LAK on r2SCAN geometries predicts that an O atom (bonded to 2 Ga; 2.62 Å from the defect) at interstitial H (charge +1; as a hydroxyl; nearest metals Zn at 2.5 Å, In at 2.8 Å, In at 2.8 Å, Ga at 3.0 Å and In at 3.1 Å) in melt-quenched amorphous InGaZnO₄ (quench rate 270 K/ps) (remark: such values missed their lab check; a learned potential made the glass) has a quadrupole coupling C_Q of ¹⁷O of 4.50 MHz.